crystal; space group; method; ΔE_f [eV/atom]
tetragonal Nb2FeNi9; P4/mmm, tetragonal; r2SCAN; -0.15
triclinic C12H14O5S; P-1, triclinic; r2SCAN+rVV10; -0.17